First-principles data

When Cu2Al(001) (space group I4_1/amd) (16.7 Å thick film) is calculated with EAM (force field), the surface formation energy is 1.37 J/m².

When Pt4Ni3Sn(100) (space group I4/mmm) (7.8 Å thick film) is calculated with DFT (PBEsol), the surface formation energy is 2.08 J/m².

We ran vdW-DF-cx on Ca2LaIr(100) (space group Pnma) (7.5 Å thick film) and found that its surface formation energy is 0.95 J/m².

When the (001) surface of YAgSe2 (space group P-421m) (4.3 Å film) is calculated with HSEsol (remark: doubtful: it includes the strain energy of another functional's geometry), the surface formation energy is 0.34 J/m².

When PtAu(101) (space group P4/nmm) (10.6 Å thick film) is calculated with EAM (force field), the surface formation energy is 1.00 J/m².

When ZrIn3(100) (space group I4/mmm) (8.4 Å thick film) is calculated with DFT (r2SCAN), the surface formation energy is 1.22 J/m².

When ZrAuGa(110) (space group F-43m) (8.8 Å thick film) is calculated with DFT (r2SCAN), the surface formation energy is 1.90 J/m².

We ran PET-MAD-S 1.6 (machine-learned potential) on the (100) surface of Sn5SSe4 (space group I4/mmm) (8.4 Å film) and found that its surface formation energy is 0.15 J/m².

We ran r²SCAN+rVV10 on Fe5CoNi4(110) (space group P4/m) (7.9 Å thick film) (remark: doubtful: it includes the strain energy of another functional's geometry) and found that its surface formation energy is 2.98 J/m².

When Co2Pt2Ni7(100) (space group C2/m) (11.4 Å thick film) is calculated with EAM (force field), the surface formation energy is 2.52 J/m².

We ran DFT (PBEsol) on the (100) surface of AuSnAs (space group C2) (6.7 Å film) and found that its surface formation energy is 0.38 J/m².

When the (110) surface of TiNi2Cu (space group P4/mmm) (8.6 Å film) is calculated with hybrid DFT (HSE06) (remark: doubtful: it includes the strain energy of another functional's geometry), the surface formation energy is 1.76 J/m².

We ran DFT-LDA on the (10-10) surface of Ta5Mo (space group P-3m1) (12.0 Å film) (remark: doubtful: it includes the strain energy of another functional's geometry) and found that its surface formation energy is 3.42 J/m².

When Fe4Pt4Ni(100) (space group I4/mmm) (4.0 Å thick film) is calculated with MACE-MPA-0 (machine-learned potential), the surface formation energy is 2.14 J/m².

We ran DFT (PBEsol) on ThTlTe2Br(110) (space group P2_1/m) (8.0 Å thick film) and found that its surface formation energy is 0.39 J/m².

When BaCuAs(100) (space group I4_1md) (4.4 Å thick film) is calculated with DFT (r2SCAN), the surface formation energy is 0.71 J/m².